We ran HISS on one F atom replacing one O atom in a-InGaZnO₄ at a reduced density of 5.53 g/cm³ (avg. over sites) (remark: a learned potential made the glass; not checked against measurements; some of the neutral vacancies are shallow in r2SCAN, and may ionise in a larger cell) and found that its Fermi level, counted upwards from the conduction band minimum, at which the ion takes two electrons and parts into a neutral O vacancy and a distant ion (charge +1) is 0.13 eV.